With r²SCAN on a learned potential's paths, we obtain for scandium vacancy migration in rock salt NSc (ion charge: 3, path: the easiest) a migration energy ΔE_m of 3.48 eV.